Calculated properties

According to ωB97M-V/C-PCM//B3LYP-D4, Si–Ge bond cleavage in SiH<sub>2</sub>(OH)-GeH<sub>3</sub> (a cluster model of SiGe) by OH⁻ in aqueous solution (associative attack at 1 molar etchant, with 3 more water molecules included explicitly) (remark: this method missed its lab check; the change with temperature is unreliable; ωB97M-V's barriers for Ge and SiGe are far above those from measured etch rates) has a log10 of the Eyring rate per bond in s⁻¹ (80 °C, 1 mol/L of etchant) of 4.4. At the PBE0-D3(BJ)/SMD//B3LYP-D4 level, Hf–O bond cleavage in Hf(OH)<sub>3</sub>-OHf(OH)<sub>3</sub> (a cluster model of HfO<sub>2</sub>) by OH⁻ in aqueous solution (1 further explicit water, etchant at 1 mol/L, hydrolysis) (remark: this method missed its lab check; the change with temperature is unreliable; the metal has fewer neighbors than in many solids, so may react far more easily than its film; the metal may hold too few waters; with so few waters the separated reactants lie too high, so the etchant seems too reactive; ωB97M-V's barriers on metals are below measured ones; forms with a further bridge, which can be much lower, were left out) shows a log10 of the Eyring rate per bond in s⁻¹ (80 °C, 1 mol/L of etchant) of 5.5. According to r2SCAN-D4/SMD//B3LYP-D4, the reaction of F⁻ with the GeH(GeH<sub>3</sub>)<sub>2</sub>–H cluster model of Ge that breaks the Ge–H bond in water (adduct-free direct pathway, 1 M etchant, 2 added explicit waters) (remark: this method missed its lab check; the change with temperature is unreliable; ωB97M-V's barriers for Ge and SiGe are far above those from measured etch rates) has a log10 of the Eyring rate per bond in s⁻¹ (80 °C, 1 mol/L of etchant) of -10.3. At the PBE0-D3(BJ)/SMD//B3LYP-D4 level, the aqueous cleavage of the Si-O bond of Si(OH)-O at a bridgehead of the cage Si(OSiH2O)3SiH (a cluster model of SiO2) by F⁻ (associative attack at 1 molar etchant, with 3 more water molecules included explicitly) (remark: this method missed its lab check; the change with temperature is unreliable) shows a log10 of the Eyring rate per bond in s⁻¹ (80 °C, 1 mol/L of etchant) of 2.2. At the LC-ωPBE-D3(BJ)/SMD//B3LYP-D4 level, Si–Si bond cleavage in SiH(GeH<sub>3</sub>)(SiH<sub>3</sub>)-SiH<sub>3</sub> (SiGe cluster model) by H2O in aqueous solution (direct mechanism in pure water, no adduct, 3 extra explicit H2O) (remark: this method missed its lab check; the change with temperature is unreliable) shows a log10 of the Eyring rate per bond in s⁻¹ (80 °C, in pure water) of -11.0 and a log10 of the Eyring rate per bond in s⁻¹ (160 °C, in pure water) of -8.1. According to r2SCAN-D4/SMD//B3LYP-D4, Ge–O bond cleavage in GeCl<sub>2</sub>(OH)-OGeH<sub>3</sub> (a cluster model of GeO<sub>2</sub>) by OH⁻ in aqueous solution (associative attack at 1 molar etchant, with 3 more water molecules included explicitly) (remark: this method missed its lab check; the change with temperature is unreliable) has a log10 of the Eyring rate per bond in s⁻¹ (80 °C, 1 mol/L of etchant) of 6.6. According to PBE0-D3(BJ)/SMD//B3LYP-D4, the splitting of the silicon model compound SiH<sub>2</sub>(OH)-Si(SiH<sub>3</sub>)<sub>3</sub> at the Si-Si bond by the HF<sub>2</sub>⁻ anion in water (associative attack at 1 molar etchant, with 3 more water molecules included explicitly) (remark: this method missed its lab check; the change with temperature is unreliable) has a log10 of the Eyring rate per bond in s⁻¹ (80 °C, 1 mol/L of etchant) of 3.8. At the r2SCAN-D4/SMD//B3LYP-D4 level, the reaction of F⁻ with the Ge(GeH<sub>3</sub>)<sub>2</sub>F–H cluster model of Ge that breaks the Ge–H bond in water (associative attack at 1 molar etchant, with 3 more water molecules included explicitly) (remark: this method missed its lab check; the change with temperature is unreliable; ωB97M-V's barriers for Ge and SiGe are far above those from measured etch rates) shows a log10 of the Eyring rate per bond in s⁻¹ (80 °C, 1 mol/L of etchant) of -8.7. According to PBE0-D3(BJ)/SMD//B3LYP-D4, the hydrolysis of the Si–C bond in Si(CH<sub>2</sub>SiH<sub>3</sub>)<sub>2</sub>(OH)-CH<sub>2</sub>SiH<sub>3</sub> (a cluster model of SiC or SiCO) by water in aqueous solution (direct mechanism in pure water, no adduct, 3 extra explicit H2O) (remark: this method missed its lab check; the change with temperature is unreliable) has a log10 of the Eyring rate per bond in s⁻¹ (80 °C, in pure water) of -14.9 and a log10 of the Eyring rate per bond in s⁻¹ (160 °C, in pure water) of -11.2. At the r2SCAN-D4/SMD//B3LYP-D4 level, aqueous-phase Si–H bond scission by H<sub>3</sub>PO<sub>4</sub> in the native silicon oxide model cluster Si(OSiH<sub>3</sub>)<sub>3</sub>-H (associative attack at 1 molar etchant, with 3 more water molecules included explicitly) (remark: this method missed its lab check; the change with temperature is unreliable) shows a log10 of the Eyring rate per bond in s⁻¹ (80 °C, 1 mol/L of etchant) of -1.9 and a log10 of the Eyring rate per bond in s⁻¹ (160 °C, 1 mol/L of etchant) of -1.4. At the LC-ωPBE-D3(BJ)/SMD//B3LYP-D4 level, the aqueous cleavage of the Si-H bond of SiH(SiH3)2-H (a cluster model of silicon) by F⁻ (4 further explicit waters, etchant at 1 mol/L, associative path) (remark: this method missed its lab check; the change with temperature is unreliable) shows a log10 of the Eyring rate per bond in s⁻¹ (80 °C, 1 mol/L of etchant) of -5.7. According to DLPNO-CCSD(T)/CBS//B3LYP-D4 plus ωB97M-V/SMD solvation, the cleavage of the Si–H bond in SiH(SiH<sub>3</sub>)<sub>2</sub>-H (Si cluster model) by aqueous OH⁻ (no further explicit waters, etchant at 1 mol/L, associative path) (remark: this method missed its lab check; the change with temperature is unreliable; with so few waters the separated reactants lie too high, so the etchant seems too reactive) has a log10 of the Eyring rate per bond in s⁻¹ (80 °C, 1 mol/L of etchant) of 6.7. According to DLPNO-CCSD(T)/CBS//B3LYP-D4 plus ωB97M-V/SMD solvation, the Si–N scission reaction between F⁻ and a water-solvated silicon nitride cluster (Si(NHSiH<sub>3</sub>)<sub>3</sub>-NH<sub>2</sub>) (associative attack at 1 molar etchant, with 3 more water molecules included explicitly) (remark: this method missed its lab check; the change with temperature is unreliable; ωB97M-V's Si-N barriers are far below those from measured etch rates) has a log10 of the Eyring rate per bond in s⁻¹ (80 °C, 1 mol/L of etchant) of 1.6. At the r2SCAN-D4/SMD//B3LYP-D4 level, the H<sub>3</sub>O⁺-promoted hydrolysis of the Si–N bond of the Si3N4 model cluster Si(NH<sub>2</sub>)<sub>2</sub>(OH)-N(SiH<sub>3</sub>)<sub>2</sub> in water (associative attack at 1 molar etchant, with 3 more water molecules included explicitly) (remark: this method missed its lab check; the change with temperature is unreliable; probably overstates the barrier, as another protonated group would leave first; ωB97M-V's Si-N barriers are far below those from measured etch rates) shows a log10 of the Eyring rate per bond in s⁻¹ (80 °C, 1 mol/L of etchant) of 3.4 and a log10 of the Eyring rate per bond in s⁻¹ (160 °C, 1 mol/L of etchant) of 4.8. According to r2SCAN-D4/SMD//B3LYP-D4, Si–N bond cleavage in SiH<sub>2</sub>(NH<sub>2</sub>)–NHSiH<sub>3</sub> (cluster model of H-rich nitride or polysilazane) by HF with H<sub>3</sub>O⁺ in aqueous solution (with 3 extra water molecules treated explicitly, 1 mol L⁻¹ preassembled etchant, via an associative pathway) (remark: this method missed its lab check; the change with temperature is unreliable; probably overstates the barrier, as another protonated group would leave first; ωB97M-V's Si-N barriers are far below those from measured etch rates) has a log10 of the Eyring rate per bond in s⁻¹ (80 °C, 1 mol/L of preassociated etchant) of 9.8. According to LC-ωPBE-D3(BJ)/SMD//B3LYP-D4, the aqueous-phase NH<sub>3</sub> attack that cleaves the Al–O bond of the Al-silicate model cluster Al(OH)<sub>2</sub>(H<sub>2</sub>O)-OSi(OH)<sub>3</sub> (3 extra explicit H2O, [etchant] = 1 M, incoming ligand coordinates to the metal first) (remark: this method missed its lab check; the change with temperature is unreliable; the metal has fewer neighbors than in many solids, so may react far more easily than its film; the metal may hold too few waters; ωB97M-V's barriers on metals are below measured ones; forms with a further bridge, which can be much lower, were left out) has a log10 of the Eyring rate per bond in s⁻¹ (80 °C, 1 mol/L of etchant) of 4.4. At the PBE0-D3(BJ)/SMD//B3LYP-D4 level, the aqueous cleavage of the Si-N bond of Si(OH)2-NH in the ring Si(OH)2NH(SiH2NH)3 (a cluster model of silicon nitride) by OH⁻ (3 further explicit waters, etchant at 1 mol/L, associative path) (remark: this method missed its lab check; the change with temperature is unreliable; ωB97M-V's Si-N barriers are far below those from measured etch rates) shows a log10 of the Eyring rate per bond in s⁻¹ (80 °C, 1 mol/L of etchant) of 1.9. According to r2SCAN-D4/SMD//B3LYP-D4, Si-O bond breaking by H<sub>3</sub>PO<sub>4</sub> (aqueous, SiO_xN_y cluster model Si(NHSiH<sub>3</sub>)(OSiH<sub>3</sub>)(OH)-OSiH<sub>3</sub>) (associative attack at 1 molar etchant, with 3 more water molecules included explicitly) (remark: this method missed its lab check; the change with temperature is unreliable) has a log10 of the Eyring rate per bond in s⁻¹ (80 °C, 1 mol/L of etchant) of 1.8 and a log10 of the Eyring rate per bond in s⁻¹ (160 °C, 1 mol/L of etchant) of 1.6. At the DLPNO-CCSD(T)/CBS//B3LYP-D4 plus ωB97M-V/SMD solvation level, acid hydrolysis of the In–As bond in the InAs cluster model In(OH)<sub>2</sub>(H<sub>2</sub>O)-AsH<sub>2</sub> by aqueous H<sub>3</sub>O⁺ (hydrolysis reaction, 3 additional explicit waters, etchant concentration 1 mol/L) (remark: this method missed its lab check; the change with temperature is unreliable; the metal has fewer neighbors than in many solids, so may react far more easily than its film; the metal may hold too few waters; ωB97M-V's barriers on metals are below measured ones) shows a log10 of the Eyring rate per bond in s⁻¹ (80 °C, 1 mol/L of etchant) of -3.5 and a log10 of the Eyring rate per bond in s⁻¹ (160 °C, 1 mol/L of etchant) of -0.5. According to PBE0-D3(BJ)/SMD//B3LYP-D4, the aqueous cleavage of the Si-C bond of Si(OH)2F-CH3 (a cluster model of a low-k organosilicate) by F⁻ (3 further explicit waters, etchant at 1 mol/L, associative path) (remark: this method missed its lab check; the change with temperature is unreliable) has a log10 of the Eyring rate per bond in s⁻¹ (80 °C, 1 mol/L of etchant) of -14.0. According to LC-ωPBE-D3(BJ)/SMD//B3LYP-D4, Si(OH)<sub>3</sub>-SiH<sub>3</sub> + H2O (aqueous Si–Si cleavage assisted by H2NCH2CH2NH2, Si cluster model) (associative attack at 1 molar etchant, with 3 more water molecules included explicitly) (remark: this method missed its lab check; the change with temperature is unreliable) has a log10 of the Eyring rate per bond in s⁻¹ (80 °C, 1 mol/L of etchant) of 3.6. At the PBE0-D3(BJ)/SMD//B3LYP-D4 level, F⁻-induced Ge–Sn bond scission in the GeSn model cluster GeF<sub>3</sub>-SnH<sub>3</sub> in water (associative attack at 1 molar etchant, with 3 more water molecules included explicitly) (remark: this method missed its lab check; the change with temperature is unreliable) shows a log10 of the Eyring rate per bond in s⁻¹ (80 °C, 1 mol/L of etchant) of -5.9. At the LC-ωPBE-D3(BJ)/SMD//B3LYP-D4 level, the aqueous-phase peracetic acid oxidation of the Ge-Si bond in a GeH(GeH<sub>3</sub>)<sub>2</sub>-SiH<sub>3</sub> cluster representing SiGe (oxidation in a single elementary step, 1 molar etchant, 3 more waters included explicitly) (remark: this method missed its lab check; the change with temperature is unreliable; ωB97M-V's barriers for Ge and SiGe are far above those from measured etch rates) shows a log10 of the Eyring rate per bond in s⁻¹ (80 °C, 1 mol/L of etchant) of -7.4. According to LC-ωPBE-D3(BJ)/SMD//B3LYP-D4, the Si-N bond-breaking reaction in wet etching of silicon nitride by aqueous HF plus H<sub>3</sub>O⁺ (cluster model Si(NHSiH<sub>3</sub>)(NH<sub>2</sub>)<sub>2</sub>-NH<sub>2</sub>) (with 3 extra water molecules treated explicitly, 1 mol L⁻¹ preassembled etchant, via an associative pathway) (remark: this method missed its lab check; the change with temperature is unreliable; ωB97M-V's Si-N barriers are far below those from measured etch rates) has a log10 of the Eyring rate per bond in s⁻¹ (80 °C, 1 mol/L of preassociated etchant) of 7.4.